Computed values

## clean (100) facet of Cu, reaction Hf(NEtMe)4 → Hf(NEtMe)3* + NEtMe* (Hf(NEtMe)4 = tetrakis(ethylmethylamido)hafnium), cell footprint 1.01 nm²
r²SCAN+rVV10 results
remark: crowded by its periodic images
Hf–N separation at the saddle point for the bond that breaks: 2.64 Å
lower limit of the transition-state imaginary frequency: 27 cm-1
ZPE(TS) − ZPE(separated reactants): 0.02 eV